Computed values

formula & space group & case & theory & remark & net spin on the atom (in its Voronoi cell) [electrons] \\
\hline
beta-SiC & - & substitutional Mn impurity at the Si site (Mn_Si), 3C polytype, charge 0, spin 3/2, about Cs symmetry, nucleus: Si with 4 C at 1.87 to 1.89 Å, 3.12 Å from the atom with the most spin, mean of 2 alike & DD-PBE0 on HSE06 geometries & - & 0.021 \\
ferroelectric orthorhombic HfO2 & - & substitutional La impurity at the Hf site adjacent to a substitutional Zr impurity at the Hf site (La_Hf–Zr_Hf), charge 0, spin 1/2, about C1 symmetry, nucleus: Hf with 7 O at 2.02 to 2.25 Å, 2.1 Å from the atom with the most spin & PBEsol on HSE06 geometries & a lower, rearranged state exists; the electron may be partly the host's own & -0.008 \\
HfZrO4 & Pc & W on Hf's site next to interstitial H, polar orthorhombic phase, Hf and Zr in alternate (001) planes, charge -1, spin 1, about C1 symmetry, nucleus: W with 1 H at 1.70 Å and 6 O at 2.05 to 2.20 Å, part of the defect and with the most spin & r²SCAN on HSE06 geometries & - & 1.412 \\
Si & - & substitutional Pt impurity adjacent to a substitutional Sb impurity (Pt_Si–Sb_Si), charge 0, spin 1/2, about Cs symmetry, nucleus: Si with 3 Si at 2.33 to 2.35 Å and 1 Sb at 2.53 Å, 4.07 Å from the atom with the most spin & DD-PBE0 on HSE06 geometries & - & 0.033 \\